Relaxed structures from a DFT study of Ti substituting for Al at the coincidence interface of RhAl(110) with O-terminated α-quartz SiO2(0001)

They can include metastable forms and reference structures, such as a clean host or a free molecule. Learned potentials proposed many of the starting structures, and made any amorphous part.

A periodic cell (Al60O72Rh61Si30Ti), relaxed in r2SCAN with the first 38 atoms held:
224
Lattice="0 8.4245 0 -14.8926 0 0 0.5693 0.2004 23.4122" pbc="T T T"
Al -10.177 3.389 0.026
Al -4.3 7.672 0.021
Rh -2.67 1.131 0.125
Al -13.15 7.569 0.123
Rh -14.691 1.071 0.217
Rh -8.863 1.084 0.192
Rh -11.723 1.167 0.22
Rh -5.828 1.233 0.186
Rh -11.788 5.259 0.218
Rh -14.634 5.407 0.199
Rh -8.808 5.444 0.193
Rh -5.75 5.397 0.224
Rh -2.781 5.425 0.198
Si -7.641 7.001 20.704
Si -2.621 7.114 20.727
Si -10.2 2.523 20.787
Si -0.187 2.791 20.788
Si -5.125 2.963 20.756
Si -12.622 6.789 20.821
O -1.437 8.027 21.31
O -3.936 3.695 21.536
O -11.61 2.44 21.59
O -14.025 6.661 21.62
O -8.972 6.839 21.62
O -6.437 7.47 21.654
O -1.427 2.673 21.831
O -6.325 2.757 21.832
O -9.073 2.814 21.922
O -14.063 3.468 21.922
O -3.625 6.866 21.979
O -11.574 7.216 22.04
Al -0.347 7.653 22.608
Al -12.498 3.417 22.828
Al -9.851 7.687 22.899
Al -3.614 3.521 23.243
Al -6.742 3.625 23.315
Al -0.682 3.595 23.274
Al -6.664 7.776 23.361
Al -1.289 1.241 2.144
Al -7.278 1.262 2.137
Al -4.258 1.27 2.083
Rh -2.771 3.34 2.111
Rh -14.693 3.365 2.129
Al -7.255 5.485 2.129
Al -1.298 5.472 2.116
Al -13.205 1.261 2.171
Al -10.227 1.251 2.176
Rh -11.709 3.347 2.186
Rh -8.72 3.376 2.16
Rh -5.76 3.372 2.156
Al -13.201 5.451 2.194
Al -10.232 5.479 2.168
Al -4.264 5.469 2.153
Rh -14.706 7.542 2.189
Rh -11.684 7.568 2.184
Rh -8.732 7.583 2.186
Rh -5.758 7.598 2.161
Rh -2.792 7.597 2.164
Rh -2.785 1.276 4.249
Al -13.204 3.362 4.218
Al -10.227 3.371 4.225
Al -7.234 3.377 4.226
Al -4.271 3.365 4.196
Al -1.286 3.364 4.182
Rh -2.782 5.464 4.241
Al -13.202 7.576 4.209
Al -7.256 7.59 4.22
Al -4.261 7.59 4.209
Al -1.304 7.574 4.221
Rh -14.692 1.256 4.254
Rh -11.709 1.264 4.288
Rh -8.733 1.286 4.282
Rh -5.759 1.271 4.256
Rh -14.701 5.47 4.27
Rh -11.708 5.481 4.282
Rh -8.728 5.48 4.276
Rh -5.759 5.492 4.265
Al -10.205 7.584 4.251
Rh -14.694 3.368 6.309
Rh -11.709 3.381 6.338
Rh -8.734 3.388 6.343
Rh -5.761 3.382 6.34
Rh -2.787 3.369 6.298
Rh -14.689 7.583 6.317
Rh -11.717 7.59 6.338
Rh -8.724 7.598 6.35
Rh -5.769 7.594 6.334
Rh -2.789 7.582 6.309
Al -13.195 1.263 6.377
Al -10.215 1.274 6.404
Al -7.245 1.273 6.396
Al -4.283 1.266 6.364
Al -1.294 1.257 6.351
Al -13.21 5.478 6.371
Al -10.218 5.484 6.386
Al -7.239 5.49 6.387
Al -4.268 5.48 6.365
Al -1.304 5.477 6.363
Rh -14.675 1.248 8.421
Rh -2.781 1.235 8.384
Rh -11.703 1.281 8.449
Al -1.294 3.348 8.374
Al -13.216 3.375 8.42
Al -7.261 3.38 8.445
Al -4.279 3.372 8.427
Rh -11.728 5.473 8.437
Rh -8.725 5.506 8.435
Rh -2.792 5.479 8.389
Rh 0.196 5.487 8.411
Al -10.242 7.578 8.43
Al -4.324 7.58 8.439
Al -1.247 7.592 8.426
Rh -8.731 1.265 8.479
Rh -5.761 1.263 8.462
Al -10.219 3.404 8.473
Rh -5.759 5.5 8.466
Al -13.219 7.58 8.457
Al -7.229 7.605 8.522
Rh 0.125 3.416 10.334
Rh -11.757 3.268 10.393
Rh -5.745 3.315 10.417
Rh -8.742 3.367 10.404
Rh -2.804 3.428 10.359
Rh -11.747 7.535 10.388
Rh -8.814 7.5 10.423
Rh -2.745 7.48 10.352
Rh 0.182 7.45 10.49
Rh -5.71 7.594 10.553
Al -4.093 1.226 10.691
Al -13.332 1.253 10.718
Al -10.247 1.309 10.701
Rh -1.349 1.258 10.673
Al -13.219 5.443 10.731
Al -7.258 5.547 10.658
Al -1.33 5.398 10.824
Al -7.171 1.278 10.896
Ti -10.221 5.516 10.901
Al -4.25 5.514 10.88
O -9.852 0.293 12.135
O -12.43 4.581 12.128
O -7.056 4.629 12.189
O -4.079 1.414 12.543
O -13.367 1.479 12.452
O -7.588 1.444 12.616
Al -3.978 3.248 12.646
Al -1.763 7.461 12.561
O -4.566 5.089 12.695
O -1.426 5.64 12.701
O -10.204 5.657 12.723
O -5.463 7.604 12.8
O -0.198 7.996 13.036
Si -8.751 0.573 13.318
Si -11.421 4.81 13.396
Si -6.039 4.807 13.414
Si -4.497 0.175 13.525
Si -13.944 0.552 13.617
O -2.544 3.364 13.582
O -8.133 7.63 13.918
O -5.433 3.325 13.99
O -10.77 3.455 13.968
Si -1.619 4.596 13.951
O -2.988 7.812 13.986
O -12.733 8.087 14.241
O -0.214 4.007 14.486
O -9.521 1.264 14.569
O -12.23 5.526 14.583
O -6.768 5.505 14.666
O 0.28 1.401 14.822
O -4.919 0.929 14.903
O -2.292 5.511 15.113
Si -10.273 2.536 15.194
Si -7.703 6.756 15.187
Si -12.647 6.895 15.322
Si -5.334 2.413 15.387
Si -0.154 2.764 15.534
Si -2.775 6.989 15.472
O -6.779 2.409 16.042
O -9.059 6.335 15.979
O -14.091 6.735 16.029
O -11.581 2.157 16.064
O -4.211 6.95 16.143
O -1.602 2.566 16.216
O -9.24 3.28 16.2
O -4.208 3.061 16.337
O -6.778 7.538 16.26
O -11.539 7.204 16.445
O -1.643 7.694 16.369
O -13.978 3.144 16.669
Si -7.892 3.014 17.047
Si -10.077 6.975 17.073
Si -0.268 7.233 17.125
Si -5.438 7.344 17.132
Si -12.508 2.808 17.213
Si -2.828 2.924 17.191
O -7.388 4.416 17.645
O -9.585 8.423 17.582
O -11.909 4.194 17.771
O -5.133 0.323 17.864
O 0.28 8.51 17.948
O -2.532 4.307 17.972
O -0.535 6.005 18.131
O -5.553 6.152 18.204
O -2.968 1.738 18.271
O -8.086 1.986 18.271
O -12.604 1.749 18.424
O -10.174 6.019 18.38
Si -8.847 0.687 18.839
Si -6.455 4.975 18.841
Si -4.037 0.757 18.98
Si -11.094 4.85 18.997
Si -1.421 4.942 18.962
Si -13.619 0.687 19.071
O -5.538 3.789 19.42
O -0.453 3.774 19.541
O -3.296 7.838 19.454
O -7.82 8.069 19.495
O -10.189 3.741 19.719
O -12.716 7.944 19.713
O -9.899 1.149 19.987
O -7.356 5.555 20.036
O -12.135 5.435 20.105
O 0.42 1.415 20.232
O -4.716 1.48 20.234
O -2.108 5.672 20.209

A periodic cell (Al60O72Rh61Si30Ti), relaxed in r2SCAN with the first 38 atoms held:
224
Lattice="0 8.4245 0 -14.8926 0 0 0.5693 0.2004 23.4122" pbc="T T T"
Al -10.177 3.389 0.026
Al -4.3 7.672 0.021
Rh -2.67 1.131 0.125
Al -13.15 7.569 0.123
Rh -14.691 1.071 0.217
Rh -8.863 1.084 0.192
Rh -11.723 1.167 0.22
Rh -5.828 1.233 0.186
Rh -11.788 5.259 0.218
Rh -14.634 5.407 0.199
Rh -8.808 5.444 0.193
Rh -5.75 5.397 0.224
Rh -2.781 5.425 0.198
Si -7.641 7.001 20.704
Si -2.621 7.114 20.727
Si -10.2 2.523 20.787
Si -0.187 2.791 20.788
Si -5.125 2.963 20.756
Si -12.622 6.789 20.821
O -1.437 8.027 21.31
O -3.936 3.695 21.536
O -11.61 2.44 21.59
O -14.025 6.661 21.62
O -8.972 6.839 21.62
O -6.437 7.47 21.654
O -1.427 2.673 21.831
O -6.325 2.757 21.832
O -9.073 2.814 21.922
O -14.063 3.468 21.922
O -3.625 6.866 21.979
O -11.574 7.216 22.04
Al -0.347 7.653 22.608
Al -12.498 3.417 22.828
Al -9.851 7.687 22.899
Al -3.614 3.521 23.243
Al -6.742 3.625 23.315
Al -0.682 3.595 23.274
Al -6.664 7.776 23.361
Al -1.288 1.241 2.146
Al -7.278 1.261 2.138
Al -4.256 1.27 2.085
Rh -2.771 3.34 2.112
Rh -14.693 3.365 2.13
Al -7.254 5.485 2.13
Al -1.298 5.471 2.117
Al -13.206 1.261 2.172
Al -10.228 1.251 2.176
Rh -11.709 3.347 2.185
Rh -8.72 3.376 2.16
Rh -5.759 3.372 2.158
Al -13.2 5.45 2.194
Al -10.233 5.479 2.167
Al -4.264 5.469 2.154
Rh -14.705 7.542 2.19
Rh -11.684 7.567 2.185
Rh -8.732 7.582 2.186
Rh -5.758 7.598 2.162
Rh -2.791 7.598 2.165
Al -13.204 3.36 4.219
Al -10.228 3.371 4.225
Al -7.235 3.376 4.227
Al -4.27 3.365 4.198
Al -1.285 3.364 4.184
Rh -2.781 5.465 4.242
Al -13.201 7.575 4.212
Al -7.257 7.59 4.221
Al -4.261 7.592 4.21
Al -1.301 7.573 4.222
Rh -14.693 1.254 4.257
Rh -11.711 1.263 4.288
Rh -8.734 1.286 4.281
Rh -5.757 1.271 4.258
Rh -2.783 1.277 4.255
Rh -14.697 5.469 4.271
Rh -11.709 5.479 4.283
Rh -8.73 5.479 4.276
Rh -5.759 5.492 4.268
Al -10.207 7.582 4.252
Rh -14.692 3.366 6.31
Rh -11.711 3.377 6.338
Rh -8.738 3.387 6.343
Rh -5.762 3.384 6.342
Rh -2.785 3.376 6.304
Rh -14.685 7.581 6.321
Rh -11.716 7.589 6.34
Rh -8.728 7.598 6.35
Rh -5.769 7.594 6.335
Rh -2.784 7.58 6.308
Al -13.202 1.26 6.382
Al -10.218 1.272 6.398
Al -7.242 1.273 6.391
Al -4.276 1.268 6.373
Al -1.294 1.258 6.36
Al -13.2 5.477 6.383
Al -10.224 5.482 6.389
Al -7.252 5.49 6.383
Al -4.271 5.483 6.368
Al -1.291 5.476 6.359
Rh -14.678 1.244 8.437
Rh -2.776 1.235 8.405
Rh -11.708 1.279 8.437
Al -1.29 3.344 8.376
Al -13.213 3.373 8.428
Al -7.266 3.379 8.439
Al -4.283 3.389 8.432
Rh -8.731 5.507 8.439
Rh -2.791 5.484 8.391
Rh 0.203 5.48 8.417
Al -10.245 7.591 8.441
Al -4.316 7.573 8.431
Al -1.241 7.591 8.423
Rh -8.731 1.268 8.458
Rh -5.755 1.263 8.467
Al -10.227 3.381 8.476
Rh -11.714 5.468 8.453
Rh -5.772 5.502 8.476
Al -13.214 7.576 8.47
Al -7.233 7.612 8.513
Rh 0.118 3.394 10.336
Rh -11.772 3.276 10.402
Rh -8.733 3.345 10.393
Rh -5.763 3.305 10.419
Rh -2.806 3.435 10.359
Rh -11.751 7.547 10.39
Rh -8.79 7.533 10.403
Rh -2.743 7.47 10.363
Rh 0.174 7.439 10.489
Rh -5.711 7.603 10.556
Al -13.296 1.231 10.72
Al -4.091 1.24 10.694
Rh -1.358 1.249 10.748
Al -10.266 1.307 10.701
Al -7.29 5.555 10.658
Al -13.21 5.438 10.762
Al -1.295 5.383 10.832
Al -10.201 5.464 10.767
Al -7.221 1.276 10.899
Ti -4.226 5.548 10.853
O -9.838 0.303 12.126
O -12.637 4.483 12.184
O -7.049 4.633 12.182
O -13.416 1.476 12.445
O -4.075 1.409 12.548
O -10.364 5.649 12.512
O -7.572 1.436 12.632
Al -1.745 7.456 12.579
Al -3.965 3.236 12.659
O -4.565 5.093 12.74
O -1.429 5.631 12.71
O -5.439 7.592 12.786
O -0.188 7.968 13.084
Si -8.755 0.579 13.323
Si -11.481 4.807 13.304
Si -6.053 4.789 13.427
Si -4.49 0.17 13.529
Si -13.946 0.553 13.634
O -2.549 3.362 13.616
O -10.762 3.491 13.921
O -8.146 7.629 13.926
O -5.445 3.308 13.987
Si -1.617 4.594 13.968
O -2.984 7.812 13.994
O -12.716 8.115 14.254
O -0.214 4.009 14.505
O -12.21 5.547 14.543
O -9.531 1.287 14.557
O -6.783 5.497 14.669
O 0.277 1.405 14.835
O -4.929 0.919 14.902
O -2.291 5.515 15.125
Si -10.284 2.576 15.155
Si -7.713 6.753 15.192
Si -12.636 6.893 15.304
Si -5.344 2.401 15.39
Si -0.158 2.765 15.55
Si -2.771 6.993 15.483
O -11.592 2.198 16.03
O -6.79 2.403 16.041
O -9.061 6.331 15.988
O -14.086 6.733 16.012
O -1.608 2.563 16.226
O -9.244 3.3 16.177
O -4.208 6.955 16.15
O -4.217 3.053 16.337
O -6.777 7.533 16.257
O -11.546 7.191 16.45
O -1.636 7.699 16.374
O -13.99 3.144 16.692
Si -7.909 3.017 17.037
Si -10.085 6.97 17.077
Si -0.255 7.227 17.116
Si -5.441 7.342 17.135
Si -12.507 2.814 17.205
Si -2.837 2.923 17.195
O -7.393 4.412 17.643
O -9.593 8.418 17.584
O -11.913 4.196 17.777
O -5.142 0.321 17.87
O 0.291 8.5 17.946
O -2.541 4.308 17.974
O -0.531 5.996 18.118
O -5.556 6.147 18.203
O -2.978 1.739 18.275
O -8.107 1.989 18.26
O -12.585 1.737 18.404
O -10.175 6.018 18.389
Si -8.854 0.685 18.838
Si -6.46 4.97 18.839
Si -4.044 0.755 18.983
Si -11.096 4.849 19.001
Si -1.421 4.942 18.957
Si -13.608 0.688 19.063
O -5.541 3.786 19.419
O -0.458 3.774 19.543
O -3.3 7.838 19.457
O -7.822 8.072 19.497
O -10.189 3.741 19.721
O -12.71 7.946 19.717
O -9.9 1.147 19.992
O -7.357 5.555 20.035
O -12.137 5.432 20.111
O 0.43 1.423 20.221
O -4.719 1.477 20.24
O -2.104 5.676 20.204

A periodic cell (Al60O72Rh61Si30Ti), relaxed in r2SCAN with the first 38 atoms held:
224
Lattice="0 8.4245 0 -14.8926 0 0 0.5693 0.2004 23.4122" pbc="T T T"
Al -10.177 3.389 0.026
Al -4.3 7.672 0.021
Rh -2.67 1.131 0.125
Al -13.15 7.569 0.123
Rh -14.691 1.071 0.217
Rh -8.863 1.084 0.192
Rh -11.723 1.167 0.22
Rh -5.828 1.233 0.186
Rh -11.788 5.259 0.218
Rh -14.634 5.407 0.199
Rh -8.808 5.444 0.193
Rh -5.75 5.397 0.224
Rh -2.781 5.425 0.198
Si -7.641 7.001 20.704
Si -2.621 7.114 20.727
Si -10.2 2.523 20.787
Si -0.187 2.791 20.788
Si -5.125 2.963 20.756
Si -12.622 6.789 20.821
O -1.437 8.027 21.31
O -3.936 3.695 21.536
O -11.61 2.44 21.59
O -14.025 6.661 21.62
O -8.972 6.839 21.62
O -6.437 7.47 21.654
O -1.427 2.673 21.831
O -6.325 2.757 21.832
O -9.073 2.814 21.922
O -14.063 3.468 21.922
O -3.625 6.866 21.979
O -11.574 7.216 22.04
Al -0.347 7.653 22.608
Al -12.498 3.417 22.828
Al -9.851 7.687 22.899
Al -3.614 3.521 23.243
Al -6.742 3.625 23.315
Al -0.682 3.595 23.274
Al -6.664 7.776 23.361
Al -1.288 1.239 2.145
Al -7.279 1.26 2.137
Al -4.257 1.269 2.083
Rh -2.771 3.339 2.11
Rh -14.692 3.363 2.129
Al -7.255 5.484 2.129
Al -1.296 5.471 2.116
Al -10.228 1.25 2.177
Al -13.204 1.26 2.172
Rh -11.709 3.346 2.188
Rh -8.721 3.375 2.16
Rh -5.76 3.371 2.156
Al -13.201 5.449 2.194
Al -10.233 5.478 2.169
Al -4.265 5.468 2.152
Rh -14.704 7.542 2.19
Rh -11.684 7.566 2.186
Rh -8.733 7.581 2.187
Rh -5.759 7.598 2.16
Rh -2.791 7.596 2.163
Rh -2.784 1.275 4.249
Al -13.204 3.358 4.221
Al -10.228 3.369 4.227
Al -7.236 3.375 4.227
Al -4.271 3.364 4.194
Al -1.284 3.362 4.182
Rh -2.782 5.463 4.238
Al -13.201 7.575 4.214
Al -7.258 7.588 4.221
Al -4.263 7.589 4.207
Al -1.302 7.572 4.22
Rh -14.692 1.253 4.256
Rh -11.71 1.26 4.293
Rh -8.735 1.284 4.283
Rh -5.759 1.269 4.254
Rh -14.697 5.468 4.271
Rh -11.71 5.478 4.287
Rh -8.728 5.477 4.277
Rh -5.761 5.49 4.264
Al -10.206 7.581 4.254
Rh -14.693 3.367 6.309
Rh -11.71 3.375 6.347
Rh -8.736 3.385 6.344
Rh -5.762 3.381 6.337
Rh -2.788 3.369 6.296
Rh -14.688 7.581 6.318
Rh -5.769 7.592 6.332
Rh -2.791 7.579 6.304
Al -13.198 1.259 6.386
Al -10.218 1.27 6.407
Al -7.243 1.269 6.388
Al -4.282 1.265 6.362
Al -1.291 1.257 6.355
Al -13.204 5.477 6.385
Al -10.213 5.479 6.383
Al -7.243 5.488 6.392
Al -4.273 5.479 6.362
Al -1.308 5.473 6.352
Rh -11.714 7.585 6.35
Rh -8.726 7.595 6.352
Rh -14.67 1.25 8.436
Rh -2.782 1.23 8.385
Al -1.3 3.342 8.368
Al -13.215 3.386 8.432
Al -7.256 3.378 8.437
Al -4.279 3.371 8.427
Rh -8.728 5.503 8.442
Rh -2.794 5.479 8.386
Rh 0.185 5.485 8.408
Al -10.237 7.591 8.447
Al -4.324 7.577 8.437
Al -1.255 7.594 8.413
Rh -11.709 1.272 8.469
Rh -8.729 1.265 8.46
Rh -5.759 1.261 8.454
Al -10.213 3.378 8.478
Rh -11.71 5.469 8.458
Rh -5.761 5.495 8.469
Al -13.219 7.566 8.47
Al -7.224 7.604 8.52
Rh 0.105 3.423 10.341
Rh -11.748 3.304 10.41
Rh -8.71 3.343 10.397
Rh -5.748 3.302 10.413
Rh -2.805 3.432 10.359
Rh -11.759 7.499 10.418
Rh -8.787 7.528 10.405
Rh -2.744 7.491 10.354
Rh 0.163 7.465 10.479
Rh -5.703 7.6 10.55
Al -4.109 1.231 10.688
Al -13.304 1.256 10.725
Al -10.237 1.322 10.696
Rh -1.359 1.272 10.694
Al -7.255 5.566 10.659
Ti -13.226 5.437 10.76
Al -1.351 5.409 10.821
Al -10.158 5.451 10.798
Al -7.186 1.26 10.909
Al -4.255 5.515 10.87
O -9.863 0.304 12.124
O -7.081 4.639 12.184
O -12.623 4.491 12.257
O -4.08 1.415 12.541
O -13.368 1.466 12.455
O -10.338 5.647 12.545
O -7.596 1.439 12.631
Al -3.993 3.25 12.645
Al -1.766 7.463 12.571
O -4.586 5.086 12.683
O -1.432 5.646 12.705
O -5.47 7.607 12.796
O -0.219 8.011 13.076
Si -8.771 0.571 13.319
Si -11.435 4.81 13.361
Si -6.058 4.806 13.407
Si -4.503 0.177 13.523
Si -13.943 0.554 13.632
O -2.551 3.366 13.567
O -10.722 3.48 13.939
O -8.16 7.62 13.913
O -5.447 3.326 13.984
Si -1.628 4.596 13.95
O -2.999 7.811 13.987
O -12.734 8.075 14.238
O -0.225 4.012 14.492
O -9.541 1.261 14.571
O -12.165 5.531 14.606
O -6.78 5.505 14.661
O 0.31 1.416 14.841
O -4.927 0.933 14.899
O -2.314 5.505 15.11
Si -10.278 2.553 15.177
Si -7.715 6.756 15.184
Si -12.63 6.89 15.326
Si -5.344 2.415 15.384
Si -0.156 2.773 15.543
Si -2.779 6.989 15.472
O -11.606 2.195 16.029
O -6.787 2.41 16.042
O -9.065 6.336 15.986
O -14.079 6.72 16.029
O -1.611 2.561 16.209
O -9.249 3.273 16.207
O -4.211 6.96 16.15
O -6.781 7.539 16.249
O -4.215 3.063 16.331
O -1.633 7.686 16.356
O -11.544 7.229 16.463
O -13.997 3.166 16.691
Si -7.899 3.013 17.049
Si -10.08 6.982 17.079
Si -0.259 7.224 17.117
Si -5.447 7.346 17.131
Si -12.517 2.82 17.205
Si -2.835 2.921 17.186
O -7.393 4.416 17.645
O -9.577 8.427 17.584
O -11.911 4.197 17.777
O -5.146 0.323 17.869
O 0.282 8.501 17.944
O -2.535 4.302 17.971
O -0.538 6 18.125
O -5.561 6.152 18.2
O -2.977 1.734 18.263
O -8.082 1.99 18.279
O -12.599 1.742 18.402
O -10.177 6.024 18.387
Si -8.844 0.69 18.843
Si -6.458 4.974 18.84
Si -4.043 0.755 18.979
Si -11.094 4.852 18.999
Si -1.423 4.94 18.959
Si -13.615 0.687 19.062
O -5.539 3.79 19.42
O -0.456 3.775 19.544
O -3.299 7.839 19.456
O -7.817 8.071 19.498
O -10.188 3.742 19.72
O -12.714 7.946 19.715
O -9.898 1.148 19.991
O -7.357 5.555 20.037
O -12.135 5.433 20.109
O 0.425 1.421 20.223
O -4.715 1.48 20.236
O -2.11 5.673 20.206

A periodic cell (Al60O72Rh61Si30Ti), relaxed in r2SCAN with the first 38 atoms held:
224
Lattice="0 8.4245 0 -14.8926 0 0 0.5693 0.2004 23.4122" pbc="T T T"
Al -10.177 3.389 0.026
Al -4.3 7.672 0.021
Rh -2.67 1.131 0.125
Al -13.15 7.569 0.123
Rh -14.691 1.071 0.217
Rh -8.863 1.084 0.192
Rh -11.723 1.167 0.22
Rh -5.828 1.233 0.186
Rh -11.788 5.259 0.218
Rh -14.634 5.407 0.199
Rh -8.808 5.444 0.193
Rh -5.75 5.397 0.224
Rh -2.781 5.425 0.198
Si -7.641 7.001 20.704
Si -2.621 7.114 20.727
Si -10.2 2.523 20.787
Si -0.187 2.791 20.788
Si -5.125 2.963 20.756
Si -12.622 6.789 20.821
O -1.437 8.027 21.31
O -3.936 3.695 21.536
O -11.61 2.44 21.59
O -14.025 6.661 21.62
O -8.972 6.839 21.62
O -6.437 7.47 21.654
O -1.427 2.673 21.831
O -6.325 2.757 21.832
O -9.073 2.814 21.922
O -14.063 3.468 21.922
O -3.625 6.866 21.979
O -11.574 7.216 22.04
Al -0.347 7.653 22.608
Al -12.498 3.417 22.828
Al -9.851 7.687 22.899
Al -3.614 3.521 23.243
Al -6.742 3.625 23.315
Al -0.682 3.595 23.274
Al -6.664 7.776 23.361
Al -1.293 1.23 2.139
Al -7.281 1.252 2.135
Al -4.26 1.261 2.081
Rh -2.776 3.332 2.106
Rh -14.695 3.355 2.119
Al -7.257 5.474 2.13
Al -1.299 5.459 2.114
Al -13.205 1.25 2.166
Al -10.229 1.24 2.172
Rh -11.71 3.337 2.179
Rh -8.721 3.367 2.156
Rh -5.764 3.363 2.154
Al -13.2 5.439 2.192
Al -10.233 5.466 2.168
Al -4.27 5.458 2.152
Rh -14.708 7.529 2.179
Rh -11.682 7.553 2.172
Rh -8.733 7.571 2.183
Rh -5.763 7.589 2.157
Rh -2.798 7.587 2.155
Rh -14.699 1.237 4.233
Rh -2.792 1.262 4.24
Al -13.207 3.345 4.208
Al -1.288 3.348 4.173
Al -10.23 3.355 4.22
Al -7.241 3.362 4.228
Al -4.279 3.352 4.192
Rh -2.787 5.447 4.232
Al -13.2 7.557 4.196
Al -10.209 7.564 4.243
Al -7.259 7.572 4.217
Al -4.27 7.573 4.202
Al -1.316 7.556 4.2
Rh -11.712 1.243 4.27
Rh -8.736 1.269 4.269
Rh -5.763 1.255 4.25
Rh -14.702 5.453 4.26
Rh -11.71 5.463 4.277
Rh -8.732 5.46 4.278
Rh -5.768 5.475 4.265
Al -13.205 1.246 6.347
Al -1.302 1.241 6.332
Rh -14.697 3.34 6.288
Rh -11.713 3.353 6.317
Rh -8.743 3.356 6.337
Rh -5.767 3.364 6.338
Rh -2.794 3.352 6.286
Al -1.307 5.449 6.348
Rh -14.709 7.561 6.277
Rh -11.718 7.569 6.32
Rh -8.729 7.577 6.336
Rh -5.773 7.57 6.33
Rh -2.799 7.56 6.292
Al -4.289 1.246 6.357
Al -10.227 1.251 6.386
Al -7.243 1.251 6.379
Al -13.199 5.446 6.375
Al -10.228 5.455 6.398
Al -7.259 5.466 6.406
Al -4.278 5.46 6.36
Al -13.284 7.555 8.346
Rh -11.726 1.234 8.401
Rh -8.736 1.241 8.429
Rh -5.762 1.238 8.45
Rh -2.788 1.222 8.362
Rh 0.193 1.232 8.391
Al -13.206 3.345 8.419
Al -4.268 3.348 8.424
Al -1.302 3.327 8.362
Al -7.271 3.352 8.447
Rh 0.183 5.436 8.383
Rh -11.747 5.465 8.441
Rh -8.731 5.46 8.445
Rh -2.798 5.457 8.378
Al -10.216 7.533 8.431
Al -4.322 7.56 8.438
Al -1.273 7.561 8.383
Al -10.253 3.379 8.489
Rh -5.758 5.474 8.468
Al -7.238 7.578 8.513
Rh 0.128 3.39 10.333
Rh -2.737 7.457 10.341
Rh -11.801 3.163 10.415
Rh -8.747 3.272 10.385
Rh -5.72 3.287 10.396
Rh -2.782 3.412 10.365
Rh 0.183 7.411 10.393
Rh -8.777 7.536 10.4
Rh -11.858 7.584 10.361
Rh -5.719 7.58 10.54
Al -10.224 1.235 10.589
Al -7.303 5.507 10.632
Al -4.07 1.199 10.685
Rh -1.278 1.213 10.662
Al -13.399 1.211 10.78
Al -7.231 1.238 10.826
Al -13.104 5.398 10.76
Al -1.305 5.396 10.823
Al -4.268 5.5 10.84
O -12.321 4.512 12.157
O -7.18 4.688 12.218
O -9.964 0.55 12.392
O -4.105 1.42 12.539
Al -1.737 7.516 12.548
O -13.083 1.022 12.602
O -7.566 1.502 12.579
Al -4.027 3.259 12.626
Ti -11.551 7.95 12.588
O -4.636 5.093 12.65
O -1.401 5.675 12.696
O -5.529 7.619 12.784
O -10.795 6.379 13.193
Si -8.676 0.757 13.441
Si -6.101 4.84 13.39
Si -4.548 0.177 13.509
Si -11.494 4.945 13.477
O -0.417 8.091 13.488
O -2.599 3.416 13.57
Si -14 0.462 13.828
Si -1.644 4.626 13.932
O -5.484 3.359 13.986
O -10.457 3.799 13.968
O -8.157 7.77 14.015
O -3.066 7.807 13.975
O -12.802 7.811 14.303
O -0.247 4 14.461
O -9.403 1.511 14.67
O -6.791 5.571 14.654
O -12.493 5.223 14.752
O -5 0.939 14.878
O -14.32 1.525 14.97
O -2.281 5.543 15.113
Si -10.2 2.799 15.217
Si -7.708 6.805 15.221
Si -5.366 2.432 15.371
Si -12.744 6.635 15.476
Si -2.814 7.01 15.453
Si -0.125 2.843 15.584
O -11.612 2.403 15.914
O -6.808 2.455 16.045
O -9.066 6.351 15.989
O -14.189 6.7 16.14
O -4.248 6.935 16.133
O -1.584 2.54 16.198
O -4.202 3.037 16.309
O -6.799 7.549 16.327
O -9.254 3.427 16.359
O -1.718 7.726 16.399
O -11.571 7.049 16.482
O -14.014 3.309 16.748
Si -7.872 3.055 17.105
Si -10.079 6.952 17.103
Si -12.519 2.888 17.174
Si -2.823 2.912 17.167
Si -0.374 7.265 17.198
Si -5.431 7.358 17.157
O -9.643 8.432 17.577
O -7.328 4.446 17.677
O -11.894 4.224 17.808
O -5.108 0.348 17.856
O -2.531 4.302 17.939
O 0.225 8.547 17.964
O -0.617 6.061 18.223
O -12.586 1.702 18.273
O -2.948 1.747 18.268
O -8.077 1.973 18.277
O -5.517 6.193 18.261
O -10.13 6.023 18.427
Si -8.865 0.681 18.831
Si -6.409 5.001 18.877
Si -13.599 0.699 19.034
Si -4.017 0.768 18.981
Si -11.066 4.86 19.03
Si -1.472 4.931 18.99
O -5.503 3.796 19.418
O -3.274 7.848 19.446
O -0.483 3.775 19.547
O -7.845 8.045 19.473
O -10.163 3.739 19.723
O -12.722 7.935 19.686
O -9.91 1.149 19.98
O -12.119 5.433 20.124
O -7.334 5.548 20.065
O -4.709 1.482 20.232
O 0.486 1.458 20.206
O -2.177 5.64 20.235
